Calculated properties

crystal & space group & case & theory & remark & result \\
\hline
N on O's site near the interface of amorphous SiO2 on amorphous InGaZnO4 & - & 1.3 Å into the amorphous InGaZnO4 from interface 1 & HISS & one site in one model; includes a wider rearrangement of the stack; a lower state of another sort isn't counted; an unsure charge correction; its depth differs with its charge; the same calculation in HSE06 missed its lab check & transition level above valence band of amorphous InGaZnO4 (+7/+5) 1.02 eV; transition level above valence band of amorphous InGaZnO4 (+5/+3) 2.25 eV \\
reaction Hf(N(CH3)2)2(Cp)* → Hf(N(CH3)2)(Cp)* + N(CH3)2* on Si-terminated HfSi(210) (axes b < c < a) & - & - & optB88-vdW//rev-vdW-DF2 & this method puts whole depositions too far uphill & reaction energy (each species adsorbed separately) 0.43 eV \\
amorphous In-Ga oxide (In:Ga = 3:1) & - & O atom (bonded to 3 In; 3.97 Å from the defect) at an O vacancy holding one H (charge -1; as H on metal; the missing O was bonded to 3 In and 1 Ga; nearest metals In at 1.9 Å, In at 2.0 Å, Ga at 2.1 Å, In at 2.7 Å and Ga at 3.7 Å) & HSE06 on r²SCAN geometries & such values missed their lab check; a learned potential made the glass; it may ionize in a larger cell; metals trap two of the electrons, and in HSE06 such forms are almost never as stable as charge +1 & quadrupole coupling C_Q of ¹⁷O 5.09 MHz \\
α-cristobalite SiO2(101) with a surface NH2 density of 4.9 nm⁻² & - & etch step (*O)3SiF + HF(g) + H2O(g) → (*O)2SiF2 + *OH + H2O(g) (HF breaking the Si-O back bond, with H2O as the proton's relay), 1.63 nm² cell & rev-vdW-DF2//r²SCAN+rVV10 & r2SCAN+rVV10 missed its lab check on barriers; a proton is already shared or passed in the adsorbed state; other bonds change too; the surface is metastable, as it has a lower form & activation barrier (from the adsorbed state) 1.34 eV \\
Pd at the bcc Mo Σ17 (530)[001] symmetric tilt grain boundary & - & one solute atom per 0.87 nm² & r2SCAN meta-GGA & this method missed its lab check & segregation energy from a substitutional site in bulk Mo (negative if bound) (most stable site) -1.24 eV \\
γ-InSe (R3m) with P on 2% of the Se sites (3.4×10²⁰ cm⁻³) & - & bulk layered crystal, periodic array of neutral dopants, site beside 3 In (in its layer's lower half, along z), at the undoped r2SCAN+rVV10 lattice, site symmetry 3m & r²SCAN on r²SCAN+rVV10 geometries & the same calculation in HSE06 missed its lab check; another form is close in energy, and other methods may prefer it & change from spin-orbit coupling in the optical effective mass (undoped host with as many holes in rigid bands) 1 % \\
a single Hf adatom at a B step (with a triangular microfacet) of Pd(111) & - & - & r²SCAN+rVV10 & this method missed its lab check on metal adatoms; the adatom is metastable, as it's lower once it enters or rearranges the surface; the slab's magnetism may be an artefact & adsorption energy at the step's foot, from the free atom (negative if bound) -9.024 eV \\
amorphous Ga-Zn oxide (Ga:Zn = 2:1) & - & Zn atom (neighbours O at 1.95, 1.96, 2.03 and 2.46 Å; nearest metal Zn at 3.01 Å; 2.07 Å from the defect) at an O vacancy with one H 3.0 Å away (charge 0; as H on metal; the missing O was bonded to 2 Ga and 2 Zn; the metals nearest to the vacant site are Ga at 1.9 Å, Zn at 2.1 Å, Ga at 2.1 Å, Zn at 3.2 Å and Ga at 3.2 Å) & LAK on r²SCAN geometries & not checked against measurements; a learned potential made the glass; the isotropic part lacks core polarization; this form is never the stable one in HSE06 & isotropic ⁶⁷Zn hyperfine coupling 44.2 MHz; principal ⁶⁷Zn hyperfine value (smallest in size) 40.8 MHz; principal ⁶⁷Zn hyperfine value (middle in size) 41.2 MHz; principal ⁶⁷Zn hyperfine value (largest in size) 50.5 MHz \\
a free-standing (11-20) film of 7 cation layers cut from hexagonal (P-3m1) La2O3 & - & indexed on a 3.9 × 3.9 × 6.1 Å cell, bare & r²SCAN+rVV10 & not checked against measurements & mean cation Bader charge in cation layer 1 (counted from the surface, mean of both faces) 2.03 e; mean cation Bader charge in cation layer 2 (counted from the surface, mean of both faces) 2.08 e; mean cation Bader charge in cation layer 3 (counted from the surface, mean of both faces) 2.08 e; mean cation Bader charge in cation layer 4 (counted from the surface, mean of both faces) 2.08 e \\
TiAlN2 & I41/amd & Fe on Ti's site, an ordered alloy & r2SCAN meta-GGA & not checked against measurements & solution energy (against bulk Fe and bulk Ti) 3.22 eV \\
baddeleyite (ZrO2) & - & Fe-for-Zr substitution (Fe_Zr), net spin 5 μB at charge -1 and 4 μB at charge -2 & HISS & the carrier changes its orbital on the way; such barriers missed their lab check, and real ones can be far lower & Marcus capture barrier (electron capture at charge -1) 0.46 eV \\
clean (0001) surface of β-Si3N4 & - & C atom (in C8H12Pt; bonded to 3 C) of reacted Pt(MeCp)Me3 (split into C9H15Pt (on N and Si) and H (on N)), coverage 0.67 per nm² & HSE06 ΔSCF on r²SCAN+rVV10 geometries & not checked against measurements; the surface is metastable, as it has a lower form; other products may be lower; less sure, as electrons probably drifted into a level that the hole pulls down & core-level C 1s binding-energy shift (relative to C bonded to 3 C and Pt in gaseous Pt(MeCp)Me3) 0.07 eV \\
cubic Y2O3 & Ia-3 & Zn-for-Y substitution (Zn_Y), charge 0, spin 1/2, on the Y site with 6 O at a mean 2.28 Å, about C1 symmetry, nucleus: Y with 6 O at 2.25 to 2.29 Å, 2.26 Å from the atom with the most spin & r²SCAN on HSE06 geometries & a lower, rearranged state exists; the isotropic part lacks core polarization & isotropic ⁸⁹Y hyperfine coupling a 8.35 MHz; axial ⁸⁹Y hyperfine coupling b (A∥ = a + 2b) 0.13 MHz \\
CoH(PF3)2(a) → CoH(PF3)(a) + PF3(a), CoSi2(110), Co/Si termination & - & - & harmonic transition-state theory on optB88-vdW//rev-vdW-DF2 & the same calculation in rev-vdW-DF2 missed its lab check on barriers & log10 of the forward rate constant in s⁻¹ (200 °C) 5.3; log10 of the forward rate constant in s⁻¹ (300 °C) 6.6; log10 of the forward rate constant in s⁻¹ (400 °C) 7.6; log10 of the backward rate constant in s⁻¹ (300 °C, per site at unit coverages) -0.2 \\
GaAs & - & N-for-As substitution next to a Ga antisite on the As site (N_As–Ga_As), charge -1, Cs symmetry, local vibrational mode: the highest of 3 & HSE06 at r²SCAN's lattice & the cell may be too small & harmonic wavenumber (64-site cell, one k-point) 495 cm-1 \\
amorphous In-Ga-Zn oxide (In:Ga:Zn = 3:2:1) & - & O atom (bonded to 2 In, 1 Ga and 1 Zn; to 2 In and 1 Ga without the defect; 3.47 Å from the defect) at an O vacancy holding two H (charge +2; as one H on metal and a hydroxyl; the missing O was bonded to 2 In, 1 Ga and 1 Zn; nearest metals Zn at 1.8 Å, Ga at 1.9 Å, In at 2.8 Å, In at 2.8 Å and In at 3.2 Å) & HSE06 on r²SCAN geometries & such values missed their lab check; a learned potential made the glass & quadrupole coupling C_Q of ¹⁷O 3.21 MHz \\
one Pd atom filling a single Ni vacancy 3.8 Å beneath the Si-terminated (111) facet of NiSi2 & - & - & r²SCAN+rVV10 on rescaled rev-vdW-DF2 geometries & the same calculation in rev-vdW-DF2 missed its lab check on pure metals & substitution energy (Pd taken from solid Pd, Ni returned to ferromagnetic solid Ni) 0.84 eV \\
substrate-free 1L-GaS with one adsorbed Pt atom & - & - & dielectric-dependent range-separated hybrid r²SCAN & - & most stable charge with Fermi level in mid gap 0.00 e; highest stable charge 1 e; lowest stable charge -2 e \\
cubic Dy2O3 & Ia-3 & Ba-for-Dy substitution (Ba_Dy), on the 8a site with 6 O neighbours at a mean 2.28 Å & r2SCAN meta-GGA & - & distance from the Ba atom to its nearest neighbour, O (charge +1) 2.55 Å; displacement of the Ba atom from the lattice site (charge +1) 0.16 Å; distance from the Ba atom to its nearest neighbour, O (charge 0) 2.56 Å; displacement of the Ba atom from the lattice site (charge 0) 0.06 Å \\
cubic Cu & Fm-3m & vacancy-mediated Ca diffusion, on Cu's site, paired with a vacancy of Cu & r2SCAN meta-GGA & not checked against measurements & migration barrier (in all three dimensions) 0.95 eV; top of the highest hop in which the guest moves (above the lowest guest-vacancy pair) 0.95 eV; solute-vacancy binding energy (positive if they attract) 0.76 eV \\
bare Al(111) & - & surface Al atom (bonded to 8 Al, and to O of the adsorbate; 0.1 Å above the adsorbate-free surface's top heavy atom; one of 2 alike) beside the adsorbed product of the step H2O → OH* + H* (H2O dissociates at a bond to H), coverage 0.91 per nm² & r²SCAN on r²SCAN+rVV10 geometries & the product may have lower forms & Bader charge of Al (ground state) 0.60 e; Bader charge of Al (with the core hole, counting its charge) -0.63 e \\
bilayer with SnSe2 below and ZrSSe above, AbC AcB stacking, ZrSSe layered S-Zr-Se from the bottom & - & sites lettered from the bottom, anions in capitals, strained to a common lattice & rev-vdW-DF2 & not checked against measurements & valence band maximum relative to the vacuum above -6.078 eV; conduction band minimum relative to the vacuum above -5.497 eV \\
non-crystalline Ga-Zn oxide of metal composition Ga:Zn = 1:5 & - & O atom (bonded to 4 Zn at 1.93 to 2.08 Å), defect-free, quenched sample 6 & r2SCAN meta-GGA & such values missed their lab check; a learned potential made the glass & quadrupole coupling C_Q of ¹⁷O -1.98 MHz; field-gradient asymmetry η 0.35 \\
non-crystalline Ga-Zn oxide of metal composition Ga:Zn = 5:1 & - & H atom (neighbours Ga at 1.58 Å (which has 3 O), Ga at 1.77 Å (4 O); nearest O at 2.30 and 2.46 Å) at an O vacancy with two H 3.8 and 4.0 Å away (charge +1; as unbonded H and H on metal; the missing O was bonded to 3 Ga; the metals nearest to the vacant site are Ga at 1.7 Å, Ga at 2.1 Å, Ga at 2.5 Å, Ga at 3.0 Å and Ga at 3.4 Å) & HSE06 on r²SCAN geometries & a learned potential made the glass; this form is never the stable one in HSE06 & isotropic ¹H hyperfine coupling 5.2 MHz; principal ¹H hyperfine value (smallest in size) 3.2 MHz; principal ¹H hyperfine value (middle in size) 3.4 MHz; principal ¹H hyperfine value (largest in size) 9.1 MHz \\
OH-terminated β-Ga2O3(010) with 5.8 terminal OH/nm² plus 5.8 bridging OH/nm² & - & reaction O-SnMe3* + H2O → O-SnMe2(OH)* + CH4 (co-reactant's ligand exchange; following O-H* + SnMe4 → O-SnMe3* + CH4; the grafted Sn is bonded to one O of the surface), 1.37 nm² cell & RPBE//r²SCAN+rVV10 & r2SCAN+rVV10 missed its lab check on barriers & activation barrier (from the adsorbed state) 1.34 eV; transition-state energy (relative to the separated reactants) 1.19 eV; reverse barrier (from the adsorbed products) 1.79 eV \\
[Cu(C5H7O2)(H2O)4]⁺(aq) + C5H7O2⁻(aq) ⇌ [Cu(C5H7O2)2(H2O)2](aq) + 2 H2O & - & ligand, in any protonation state: acetylacetonate & LC-ωPBE-D3(BJ)/SMD//B3LYP-D4 with no outer waters & the same calculation in ωB97M-V/SMD missed its lab check; the method's mean absolute error on like measurements is 10.4 log units & log10 of the binding constant at 25 °C 14.9 \\
HfSiO4 & I41/amd & P on Si's site next to Ti on Hf's site, charge -1, spin 1, about Cs symmetry, nucleus: O with 1 Si at 1.60 Å, 1 Hf at 2.12 Å and 1 Ti at 2.13 Å, 2.13 Å from the atom with the most spin & PBEsol on HSE06 geometries & - & isotropic ¹⁷O hyperfine coupling a 6.44 MHz; axial ¹⁷O hyperfine coupling b (A∥ = a + 2b) -0.10 MHz; quadrupole coupling eQVzz/h of ¹⁷O -2.57 MHz; net spin on the atom (in its Voronoi cell) 0.045 electrons \\
thermal ALD of Ni on Ni(111) from Ni(Me-amd)2, then H2 & - & doses: 10 Pa for 2 s then 100 Pa for 10 s, with 5 s purges, Me-amd: N,N'-dimethylacetamidinate & a mean-field microkinetic model on rev-vdW-DF2 (worse than guessing on published processes) & this model missed its lab check; the model has no sink for the precursor's carbon, so any that stays limits growth; self-limited growth & net Ni growth per cycle (300 °C) 0.66 atoms/nm²; net Ni growth per cycle (400 °C) 2.4 atoms/nm² \\
monoclinic HfO2 & P21/c & W-for-Hf substitution next to a Sn-for-Hf substitution (W_Hf–Sn_Hf), charge 0, spin 1, about C1 symmetry, nucleus: Hf with 7 O at 2.05 to 2.25 Å, 3.42 Å from the atom with the most spin & r²SCAN on HSE06 geometries & hardly checked against measurements for such a metal; the isotropic part lacks core polarization & isotropic ¹⁷⁷Hf hyperfine coupling a 8.10 MHz; axial ¹⁷⁷Hf hyperfine coupling b (A∥ = a + 2b) 0.26 MHz \\
AlN & - & Zr-for-Al substitution next to a C-for-N substitution (Zr_Al–C_N), in its lowest form at each charge & r2SCAN meta-GGA & not checked against measurements & relaxation volume (charge 0) 11.8 Å³; slope of the formation energy with tensile biaxial strain in the (001) plane (charge 0) -330 meV/%; slope of the formation energy with tensile strain under uniaxial stress along [100] (charge 0) -118 meV/% \\
amorphous In-Ga-Zn oxide (In:Ga:Zn = 2:1:2) & - & O atom (bonded to 2 In and 2 Zn; 2.83 Å from the defect) at an O vacancy holding one H (charge +1; as H on metal; the missing O was bonded to 2 Ga and 1 Zn; nearest metals Ga at 1.7 Å, Zn at 2.1 Å, Ga at 2.8 Å, Zn at 2.9 Å and In at 3.4 Å) & HSE06 on r²SCAN geometries & such values missed their lab check; a learned potential made the glass; includes a lasting rearrangement of the glass & quadrupole coupling C_Q of ¹⁷O -2.14 MHz \\
RuAl & Pm-3m & Pd migration by the vacancy mechanism, starting from Pd on Al's site and a vacancy of Al, whose lowest pair has Pd moved to Ru's site & r2SCAN meta-GGA & not checked against measurements; a structure wasn't relaxed in its final electronic state; a lower, disordered structure isn't counted; an upper bound; activation energies built on it missed their lab check & migration barrier (in all three dimensions) 3.35 eV; top of the highest hop in which the guest moves (above the lowest guest-vacancy pair) 1.26 eV \\